When the Sn$_{2}$Ag$_{2}$Pr(103) surface in #139 is calculated with r2SCAN+rVV10, the work function Φ is 4.1 eV.
When the CuHf(130) surface in #63 is calculated with r2SCAN+rVV10, the work function Φ is 4.2 eV.
When the (111) surface of ScGe in Cmcm is calculated with r²SCAN, the work function Φ is 4.2 eV.
When the HgGeSe(100) surface in #11 is calculated with r2SCAN+rVV10, the work function Φ is 4.3 eV.
We ran GGA-PBEsol on the (010) surface of Ta5V in Cmmm and found that its work function Φ is 4.8 eV.
When the ZrHf$_{4}$N$_{5}$(310) surface in #87 is calculated with r²SCAN, the work function Φ is 2.1 eV.
When the (101̄0) surface plane of HfRbSe₂ in P3̄m1 is calculated with r2SCAN+rVV10, the work function Φ is 2.7 eV.
When the Mo$_{4}$VSi$_{3}$(210) surface in #140 is calculated with r²SCAN, the work function Φ is 4.5 eV.
When the SnRh$_{2}$La$_{2}$(001) surface in #127 is calculated with r²SCAN, the work function Φ is 2.2 eV.
When the VScB$_{4}$(10-13) surface in #191 is calculated with r²SCAN, the work function Φ is 4.0 eV.
We ran r²SCAN on the Tl$_{4}$SrLi(150) surface in #63 and found that its work function Φ is 3.4 eV.
When the FeSi-type cobalt monosilicide(201) surface (no spin) is calculated with r²SCAN, the work function Φ is 4.9 eV. As measured, CoSi (P213) has a work function of 4.87 eV (polycrystal).